| formula | case | method | remark | core-level Ru 3d5/2 binding energy (from the Fermi level, calibrated to one measured line) [eV] | core-level Ru 3d5/2 binding-energy shift (relative to the substrate's own line) [eV] |
|---|---|---|---|---|---|
| clean Ru(0001) | surface Ru atom (bonded to 9 Ru, and to O of the adsorbate; 0.1 Å above the adsorbate-free surface's top heavy atom; one of 3 alike) beside intact adsorbed Hf(OEt)4, θ = 0.63 nm⁻² | RPBE ΔSCF on r2SCAN+rVV10 geometries | its lab check passed, but had no case like this | 279.86 | -0.14 |